Ag2GeTe2S (space group Cmc2_1) / r²SCAN / length of lattice vector a: 13.21 angstrom / b-axis lattice constant: 7.403 angstrom / c: 6.861 angstrom / calculated density: 5.698 g cm⁻³ / average nearest-neighbor distance ⟨dNN⟩: 2.471 angstrom